We ran MS2 on Ag3Pd3Cd2 (Fmmm, orthorhombic) (remark: doubtful: it includes the strain energy of another functional's geometry) and found that its heat of formation is -0.22 eV/atom.
We ran WC on SiC3O8 (C2) and found that its effective mass of electrons is 1.71 m_0.